{"compound": "OH-terminated amorphous SiO2 (4.1 OH/nm²)", "system": "reaction O-H* + O-AlBr2* → (O)2AlBr* + HBr (later ligand exchange; following O-H* + AlBr3 → O-AlBr2* + HBr; the grafted Al is bonded to one O and one OH of the surface), 1.45 nm² cell", "method": "r2SCAN+rVV10", "remark": "this method missed its lab check on barriers; one patch of a glass that a learned potential made", "activation barrier [eV]": 1.36}
{"compound": "β-Si3N4(0001) facet functionalized with F at 6.0/nm² and NH at 6.0/nm²", "system": "ligand transfer F* + GeCl4 → Cl* + GeFCl3, which hands Cl to a top Si atom (originally bonded to 3 N and 1 F), 1.50 nm² cell", "method": "rev-vdW-DF2//r2SCAN+rVV10", "remark": "r2SCAN+rVV10 missed its lab check on barriers", "activation barrier (from the adsorbed state) [eV]": 2.40, "transition-state energy (relative to the separated reactants) [eV]": 2.06, "reverse barrier (from the adsorbed products) [eV]": 1.74, "overall barrier (largest rise from any state to a later one, desorption included) [eV]": 2.40}